DFT results

Sn2CuSb3 (Cc) was studied in r2SCAN+rVV10, with faces that a learned potential relaxed and DFT didn't, where its formation energy of a 5 nm nanoparticle from MLIP-relaxed slabs (no DFT relaxation) equals 0.189 eV atom⁻¹.
Cr2VC2 (Cmcm) was studied in r2SCAN+rVV10, with faces that a learned potential relaxed and DFT didn't, where its formation energy of a 5 nm nanoparticle from MLIP-relaxed slabs (no DFT relaxation) equals 0.026 eV atom⁻¹.
Pr5Ge2Te2 (Cmce) was studied in r2SCAN+rVV10, with faces that a learned potential relaxed and DFT didn't, where its formation energy of a 5 nm nanoparticle from MLIP-relaxed slabs (no DFT relaxation) equals -1.039 eV atom⁻¹.
BiIn2As (P-4m2) (face: (0 0 1)) was studied in r2SCAN+rVV10, with faces that a learned potential relaxed and DFT didn't, where its formation energy of a 5 nm nanoparticle from MLIP-relaxed slabs (no DFT relaxation) equals -0.020 eV atom⁻¹.
Ga3AgNd (I4mm) (face: (0 0 1)) was studied in r2SCAN+rVV10, with faces that a learned potential relaxed and DFT didn't, where its formation energy of a 5 nm nanoparticle from MLIP-relaxed slabs (no DFT relaxation) equals -0.325 eV atom⁻¹.
Within r2SCAN, with faces that a learned potential relaxed and DFT didn't, Mo2Y5O12 (C2/m) (face: (0 0 1)) is found to have a formation energy of a 5 nm nanoparticle from MLIP-relaxed slabs (no DFT relaxation) of -3.205 eV atom⁻¹.
Within r2SCAN, with faces that a learned potential relaxed and DFT didn't, RuSi2 (C2/m) (face: (2 0 -1)) is found to have a formation energy of a 5 nm nanoparticle from MLIP-relaxed slabs (no DFT relaxation) of -0.252 eV atom⁻¹.
Rh2Li2C (P4/mmm) (face: (0 0 1)) was studied in r2SCAN, with faces that a learned potential relaxed and DFT didn't, where its formation energy of a 5 nm nanoparticle from MLIP-relaxed slabs (no DFT relaxation) equals -0.014 eV atom⁻¹.
Within r2SCAN+rVV10, with faces that a learned potential relaxed and DFT didn't, AlAuSc (P-62c) is found to have a formation energy of a 5 nm nanoparticle from MLIP-relaxed slabs (no DFT relaxation) of -0.565 eV atom⁻¹.
Within r2SCAN, with faces that a learned potential relaxed and DFT didn't, Ti5O8 (P1) is found to have a formation energy of a 5 nm nanoparticle from MLIP-relaxed slabs (no DFT relaxation) of -3.060 eV atom⁻¹.
Within r2SCAN, with faces that a learned potential relaxed and DFT didn't, BaLaO (P4/nmm) is found to have a formation energy of a 5 nm nanoparticle from MLIP-relaxed slabs (no DFT relaxation) of -1.861 eV atom⁻¹.
Within r2SCAN, with faces that a learned potential relaxed and DFT didn't, InGa3N4 (Cm) is found to have a formation energy of a 5 nm nanoparticle from MLIP-relaxed slabs (no DFT relaxation) of -0.249 eV atom⁻¹.
Within r2SCAN, with faces that a learned potential relaxed and DFT didn't, Rb2O2 (Immm) is found to have a formation energy of a 5 nm nanoparticle from MLIP-relaxed slabs (no DFT relaxation) of -1.073 eV atom⁻¹.
Within r2SCAN, with faces that a learned potential relaxed and DFT didn't, ZrSi2 (Cmcm) (face: (0 1 0)) is found to have a formation energy of a 5 nm nanoparticle from MLIP-relaxed slabs (no DFT relaxation) of -0.411 eV atom⁻¹.
CuHfGe (I4/mmm) was studied in r2SCAN, with faces that a learned potential relaxed and DFT didn't, where its formation energy of a 5 nm nanoparticle from MLIP-relaxed slabs (no DFT relaxation) equals -0.303 eV atom⁻¹.
Within r2SCAN, with faces that a learned potential relaxed and DFT didn't, WSn2O5 (P21/c) is found to have a formation energy of a 5 nm nanoparticle from MLIP-relaxed slabs (no DFT relaxation) of -1.818 eV atom⁻¹.
Pb5Ca6 (Ibam) was studied in r2SCAN+rVV10, with faces that a learned potential relaxed and DFT didn't, where its formation energy of a 5 nm nanoparticle from MLIP-relaxed slabs (no DFT relaxation) equals -0.462 eV atom⁻¹.
Zn3LaAs3 (Pnma) was studied in r2SCAN+rVV10, with faces that a learned potential relaxed and DFT didn't, where its formation energy of a 5 nm nanoparticle from MLIP-relaxed slabs (no DFT relaxation) equals -0.580 eV atom⁻¹.
Within r2SCAN+rVV10, with faces that a learned potential relaxed and DFT didn't, InPtSr (Pnma) is found to have a formation energy of a 5 nm nanoparticle from MLIP-relaxed slabs (no DFT relaxation) of -0.684 eV atom⁻¹.
Within r2SCAN+rVV10, with faces that a learned potential relaxed and DFT didn't, SmCeSi (I4/mmm) (face: (0 0 1)) is found to have a formation energy of a 5 nm nanoparticle from MLIP-relaxed slabs (no DFT relaxation) of -0.427 eV atom⁻¹.
Ba2Ni5Ge4 (C2/m) was studied in r2SCAN, with faces that a learned potential relaxed and DFT didn't, where its formation energy of a 5 nm nanoparticle from MLIP-relaxed slabs (no DFT relaxation) equals -0.315 eV atom⁻¹.
Bi2Ba3O (Cmcm) was studied in r2SCAN+rVV10, with faces that a learned potential relaxed and DFT didn't, where its formation energy of a 5 nm nanoparticle from MLIP-relaxed slabs (no DFT relaxation) equals -1.516 eV atom⁻¹.
Within r2SCAN, with faces that a learned potential relaxed and DFT didn't, Sc3As2 (Pnma) is found to have a formation energy of a 5 nm nanoparticle from MLIP-relaxed slabs (no DFT relaxation) of -1.096 eV atom⁻¹.
Within r2SCAN+rVV10, with faces that a learned potential relaxed and DFT didn't, stannite CdCu2GeTe4 is found to have a formation energy of a 5 nm nanoparticle from MLIP-relaxed slabs (no DFT relaxation) of -0.088 eV atom⁻¹.
Zr3GeO8 (I-42m) was studied in r2SCAN, with faces that a learned potential relaxed and DFT didn't, where its formation energy of a 5 nm nanoparticle from MLIP-relaxed slabs (no DFT relaxation) equals -3.117 eV atom⁻¹.
clinopyroxene NiCaGe2O6 was studied in r2SCAN+U, with faces that a learned potential relaxed and DFT didn't, where its formation energy of a 5 nm nanoparticle from MLIP-relaxed slabs (no DFT relaxation) equals -2.046 eV atom⁻¹.
Cu(BF4)F (C2/c) was studied in r2SCAN, with faces that a learned potential relaxed and DFT didn't, where its formation energy of a 5 nm nanoparticle from MLIP-relaxed slabs (no DFT relaxation) equals -2.499 eV atom⁻¹.
Within r2SCAN, with faces that a learned potential relaxed and DFT didn't, O3-TiNaO2 is found to have a formation energy of a 5 nm nanoparticle from MLIP-relaxed slabs (no DFT relaxation) of -2.615 eV atom⁻¹.
Ba2ZnS3 (Pnma) was studied in r2SCAN+rVV10, with faces that a learned potential relaxed and DFT didn't, where its formation energy of a 5 nm nanoparticle from MLIP-relaxed slabs (no DFT relaxation) equals -1.849 eV atom⁻¹.
Sc5Ge3 (P63/mcm) was studied in r2SCAN+rVV10, with faces that a learned potential relaxed and DFT didn't, where its formation energy of a 5 nm nanoparticle from MLIP-relaxed slabs (no DFT relaxation) equals -0.681 eV atom⁻¹.
Within r2SCAN, with faces that a learned potential relaxed and DFT didn't, GaNi2O4 (Fd-3m) is found to have a formation energy of a 5 nm nanoparticle from MLIP-relaxed slabs (no DFT relaxation) of -1.362 eV atom⁻¹.
Within r2SCAN, with faces that a learned potential relaxed and DFT didn't, Ca2SnO4 (Pbam) is found to have a formation energy of a 5 nm nanoparticle from MLIP-relaxed slabs (no DFT relaxation) of -2.593 eV atom⁻¹.